First-principles data

HSE06 predicts that trigonal Mg4HfSiO8 (space group P3m1) has a computed band gap E_g of 5.97 eV.
SG4 predicts that monoclinic CuAgSbO3 (space group Pc) has a computed band gap E_g of 1.18 eV.
LDA gives RuCuAl4 (space group P4/mmm) a computed band gap E_g of 0.00 eV.
HISS gives tetragonal Ca7As3O2 (space group I4/mmm) a computed band gap E_g of 0.00 eV.